Computed values

Q: What does DFT (PBEsol) give for a slab model of the (0001) surface of CoRu4 (film thickness ~11 Å, {111}-oriented with respect to the parent cubic axes, Ir in place of the outermost Ru)?
A: The mean nearest-neighbour distance is 2.587 Å, the distance between the outermost atomic planes is 8.397 Å and the substituent–host nearest-neighbor distance in the film is 2.633 Å.

Q: What does DFT (r2SCAN) give for the (10-10) surface of NbW2 (P-3m1) (3.9 Å film)?
A: The mean nearest-neighbour distance is 2.497 Å, the geometric slab thickness excluding atomic radii is 2.280 Å and the minimum distance between any two atoms is 2.368 Å.